Compound  Symmetry  Method  RPA total-energy difference with respect to the other phase (positive if this one is higher) [meV atom⁻¹]
Nb3O7F  Cm  the RPA on two polymorphs (on r2SCAN's orbitals)  82